Calculated properties

Ni-site K (KNi) in nickel monoaluminide [Pm-3m] (rich limits from the elemental reference phases or the onset of spontaneous vacancy formation, neglecting secondary compound phases) was studied in PBEsol on r²SCAN geometries (remark: not checked against measurements; may not be converged with the cell's size), where its solution energy (Ni-rich, K from bulk K) equals 6.58 eV and its solution energy (Al-rich, K from bulk K) equals 5.46 eV. atomic I adsorbed on Si-terminated C54-TiSi2(111) precovered with 5.9 I per nm² (surface cell area 1.36 nm²) was studied in rev-vdW-DF2 (remark: the surface itself rearranges; the layer has a lower arrangement that the search missed), where its shortest bond from adsorbate I to surface Si equals 2.78 Å and its shortest bond from adsorbate I to surface Ti equals 2.87 Å. Within r²SCAN with a full core hole, an O atom (neighbours In at 2.06 Å (which has 5 O), In at 2.16 Å (5 O), In at 2.32 Å (6 O); 2.36 Å from the defect) at an O vacancy (charge +2; the missing O was bonded to 4 In; nearest metals In at 2.1 Å, In at 2.2 Å, In at 2.4 Å, In at 2.8 Å and In at 3.6 Å) in amorphous In-Zn mixed oxide with a molar In-to-Zn ratio of 5:1 (broadening of 1 eV, energy axis shifted so the ZnO peak matches experiment) (remark: such values missed their lab check; a learned potential made the glass) is found to have an onset of the O K-edge absorption (where the cross-section reaches 0.25 Mb) of 530.05 eV, a centroid of the O K-edge absorption (over 528 to 548 eV) of 538.07 eV, a peak energy of the O K-edge absorption (1st of 4 peaks) of 533.2 eV, a peak energy of the O K-edge absorption (2nd of 4 peaks) of 536.7 eV, a peak energy of the O K-edge absorption (3rd of 4 peaks) of 541.9 eV and a peak energy of the O K-edge absorption (4th of 4 peaks) of 546.3 eV. An O atom (neighbours Ga at 1.87 Å (which has 4 O), Ga at 1.92 Å (5 O), Ga at 2.01 Å (5 O)) in amorphous In-Ga mixed oxide with a molar In-to-Ga ratio of 1:1 (defect-free, melt-quenched sample 7) was studied in r2SCAN (remark: not checked against measurements; a learned potential made the glass), where its initial-state O 1s binding-energy shift (relative to its element's mean in the defect-free film) equals 0.34 eV. Within r2SCAN, Cl migration by the interstitial mechanism in MoN [Pnma] (at rest Cl takes a site of N and pushes that atom out, at the highest saddle for diffusion in three dimensions, Cl next to 4 Mo and 5 N, host Mo/N displaced off the lattice sites) is found to have a vibrational energy ħω of Cl in the fixed host (lower of two modes across the path) of 42 meV and a vibrational energy ħω of Cl in the fixed host (higher of two modes across the path) of 56 meV. Within LAK on r²SCAN geometries, ZnTe (F-43m) with N replacing 3.12% of the Te atoms (5.6×10²⁰ cm⁻³) (periodic doping, neutral charge state, lattice vectors held at pristine r2SCAN+rVV10 values, SOC off) (remark: not checked against measurements) is found to have a shift on doping of the lowest level into which the conduction band edge splits of -0.516 eV, a spectral weight of the lowest level into which the conduction band edge splits of 51 %, a shift on doping of the second-lowest level into which the conduction band edge splits of 0.190 eV and a spectral weight of the second-lowest level into which the conduction band edge splits of 39 %. A Zn atom (bonded to 4 O; 3.02 Å from the defect) at interstitial H (charge +1; as a hydroxyl; nearest metals Zn at 2.4 Å, Zn at 2.5 Å, Zn at 2.5 Å, Ga at 3.0 Å and Zn at 3.0 Å) in amorphous Ga-Zn mixed oxide with a molar Ga-to-Zn ratio of 1:1 was studied in r2SCAN (remark: not checked against measurements; a learned potential made the glass; without the cell's charged background, about 0.2 eV higher per unit of positive charge; with the core hole its sign may differ), where its initial-state Zn 1s binding-energy shift (relative to its element's mean in the defect-free film) equals -0.78 eV and its initial-state Zn 1s binding-energy shift (relative to the same atom without the defect) equals 0.02 eV. An In atom (bonded to 6 O; 2.72 Å from the defect) at an O vacancy (charge +2; the missing O was bonded to 2 In and 2 Zn; nearest metals Zn at 1.8 Å, In at 2.6 Å, Zn at 2.6 Å, In at 2.7 Å and In at 3.4 Å) in amorphous oxide with a metal composition of In:Ga:Zn = 2:1:3 was studied in HSE06 on r²SCAN geometries (remark: such values missed their lab check, which had only other elements; a learned potential made the glass; includes a lasting rearrangement of the glass), where its quadrupole coupling C_Q of ¹¹⁵In equals -170 MHz. Within r2SCAN, Fe migration by the interstitial mechanism in MoC [P-6m2] is found to have a Bader charge of Fe (in the lowest state) of -0.02 e, a magnetic moment of Fe (in the lowest state) of 0 μB, a relaxation volume (in the lowest state) of 14.1 Å³, a shortest Fe-C distance (in the lowest state) of 1.75 Å and a shortest Fe-Mo distance (in the lowest state) of 2.27 Å. Within ωB97M-V/C-PCM//B3LYP-D4, aqueous-phase Ti–O bond scission by HF + H3O⁺ in the TiO2 model cluster Ti(OH)F2-OTi(OH)3 (explicit solvation by 3 extra waters, 1 molar etchant in preassociated form, bond from metal to entering group formed first) (remark: this method missed its lab check; the metal has fewer neighbors than in many solids, so may react far more easily than its film; the metal may hold too few waters; ωB97M-V's barriers on metals are below measured ones; forms with a further bridge, which can be much lower, were left out) is found to have a Gibbs energy barrier at 25 °C (largest rise from the reactants or any minimum reached first) of 63.7 kJ/mol and a log10 of the Eyring rate per bond in s⁻¹ (25 °C, 1 mol/L of preassociated etchant) of 1.6. Within LAK on r²SCAN geometries, an O atom (bonded to 3 Ga; 2.84 Å from the defect) at an O vacancy holding two H (charge +2; as one H on metal and a hydroxyl; the missing O was bonded to 3 Ga; nearest metals Ga at 1.8 Å, Ga at 2.1 Å, Ga at 2.1 Å, Ga at 3.1 Å and Ga at 3.6 Å) in amorphous In-Ga oxide (In:Ga = 1:5) (remark: such values missed their lab check; a learned potential made the glass; the sign means little, as η is near 1) is found to have a quadrupole coupling C_Q of ¹⁷O of 3.84 MHz. an N vacancy near the interface of pseudomorphic Al0.25Ga0.75N on GaN(0001) (1.6 Å into the GaN from interface 1, the Ga face, (0001), of GaN against Al0.25Ga0.75N, total charge +1, reaction: the N vacancy + H2 → 2 H on its cations) was studied in HSE06 + transition-state theory with a kT/h prefactor (remark: one path at one site in one model; not checked against measurements), where its log10 of the zero-point-corrected reverse rate per second (at 125 °C) equals -11.7 and its log10 of the zero-point-corrected reverse rate per second (at 400 °C) equals -1.4. Within rev-vdW-DF2//r²SCAN+rVV10, the ligand transfer Cl* + H(Me2amd) → Me2amd* + HCl (Me2amd = N,N'-dimethylacetamidinate), which hands Me2amd to a top Ga atom (originally bonded to 3 N and 2 Cl) on GaN(0001) with 3 Cl per 4 outermost Ga atoms (1.05 nm² surface cell) (remark: not checked against measurements; the polar slab has an unscreened field) is found to have an adsorption energy before reaction (negative if bound) of -0.42 eV, a reaction energy (from the separated reactants to the separated products) of 0.55 eV, a reaction energy (from the separated reactants to the adsorbed products, before desorption) of 0.98 eV and a reaction energy (from the separated reactants to the separated products, in the surface's lowest form found) of 0.42 eV. Within rev-vdW-DF2//r²SCAN+rVV10, a neutral Te atom on Si's site in clean Si(001)-2x1, As top layer (2.36 nm² surface cell) (remark: r2SCAN+rVV10 missed its lab check) is found to have a segregation energy from the ninth atomic layer to the second atomic layer (negative if favourable) of -0.86 eV, a segregation energy from the ninth atomic layer to the third atomic layer (between the dimer rows) (negative if favourable) of -0.12 eV, a segregation energy from the ninth atomic layer to the fourth atomic layer (under a dimer row) (negative if favourable) of 0.28 eV and a segregation energy from the ninth atomic layer to the sixth atomic layer (negative if favourable) of -0.01 eV. Within DD-r²SCAN, a Mg–vacancy defect pair (MgAl–VO) in theta-aluminum oxide (lowest-energy configuration for each charge state) (remark: not checked against measurements) is found to have a relaxation volume (charge +1, Fermi level at the valence band top) of 4.9 Å³, a relaxation volume (charge +1, Fermi level at the conduction band bottom) of 12.2 Å³, a slope of the formation energy with tensile biaxial strain in the (001) plane (charge +1, Fermi level at the valence band top) of -18 meV/% and a slope of the formation energy with tensile strain under uniaxial stress along [100] (charge +1, Fermi level at the valence band top) of 4 meV/%. Within PBEsol + Landauer transport, the (32-54) twin boundary in WC-type TaN (remark: the same calculation in r2SCAN missed its lab check on pure metals' clean boundaries; sensitive to the cell, as the crystal has few channels; its magnetic state is unsure) is found to have a specific resistance of one spin channel alone (spin up) of 64.4 fΩ m² and a specific resistance of one spin channel alone (spin down) of 64.4 fΩ m². An O atom (neighbours Zn at 1.97 Å (which has 4 O), Zn at 2.07 Å (5 O), In at 2.08 Å (5 O), In at 2.29 Å (5 O); 2.93 Å from the defect) at an O vacancy (charge 0; the missing O was bonded to 1 In and 3 Zn; nearest metals Zn at 1.7 Å, Zn at 1.8 Å, In at 2.2 Å, Zn at 2.7 Å and In at 3.0 Å) in amorphous In-Zn mixed oxide with a molar In-to-Zn ratio of 1:2 was studied in HSE06 on r²SCAN geometries (remark: such values missed their lab check; a learned potential made the glass; it may ionize in a larger cell; includes a lasting rearrangement of the glass), where its quadrupole coupling C_Q of ¹⁷O equals -3.82 MHz and its field-gradient asymmetry η equals 0.68. Within HSE06, an In–H defect pair (In_Hf–H_i) in monoclinic hafnia [P2_1/c] (total magnetic moment 1 μB for q = +1 and 0 μB for q = 0) (remark: such barriers missed their lab check, and real ones can be far lower) is found to have a classical capture barrier from the configuration-coordinate curves (electron capture at charge +1) of 1.68 eV. Within HISS, a Ge dangling bond (backed by two Si and one Ge) with added NH2 near the interface of SiO2 on relaxed Si0.5Ge0.5(001) (distance from interface 1 into the Si0.5Ge0.5: 0.9 Å) (remark: one site in one model; a lower structure may be missing; the passivant also bonds to other atoms; its rebonding leaves an atom further out short of a bond; the same calculation in HSE06 missed its lab check) is found to have a transition level above valence band of Si0.5Ge0.5 (+1/0) of 0.08 eV. Within r2SCAN, the recoil ejection of N from the surface of initially bare Cu(111), then modified (added N: 13.7 per nm²) (kick along the outward normal to the N atom, which has 4 N-Cu bonds to the surface and is outermost, 0.66 nm² cell at 0 K) is found to have a mean length of its N-Cu bonds to the surface (before the kick) of 1.85 Å, a Bader charge of the kicked N (before the kick) of -1.10 e and a mean Bader charge of the Cu bonded to it (before the kick) of 0.52 e. Within r²SCAN+rVV10, the etch step (*O)2SiF2 + HF(g) → (*O)SiF3 + *OH (HF breaking the Si-O back bond, with a neighbouring group of the surface as the proton's relay; once the site has reacted with 1 HF) on SiO2 (amorphous, free surface OH: 1.4 nm⁻²) (1.45 nm² slab cell, reaction at the Si with starting bonds of 1.58 and 1.58 Å to F and 1.59 and 1.60 Å to O, of which the 1.60 Å one is cleaved) (remark: one patch of a glass that a learned potential made; one site of one small amorphous model; other bonds change too; the surface is metastable, as it has a lower form) is found to have a zero-point correction to the reaction energy (from the separated reactants to the product) of 0.08 eV. the loss of one H atom from adsorbed CH2C to the Si/Ti-terminated Ti5Si3(0001) surface, leaving CHC* and H* was studied in RPBE//rev-vdW-DF2 (remark: not checked against measurements; the program warned about an electronic state; an adsorbed atom has sunk below the surface), where its reaction energy (each species adsorbed separately) equals -1.95 eV. Within rev-vdW-DF2, Al(C2H5)(CH3O) on the Al-terminated (110) surface of D0₂₃ ZrAl3 is found to have a C-O bond length within the adsorbate of 1.44 Å. An In atom (bonded to 5 O at 2.10 to 2.16 Å) in amorphous oxide with a metal composition of In:Ga:Zn = 1:1:2 (defect-free, melt-quenched sample 7) was studied in LAK on r²SCAN geometries (remark: such values missed their lab check, which had only other elements; a learned potential made the glass), where its quadrupole coupling C_Q of ¹¹⁵In equals 191 MHz.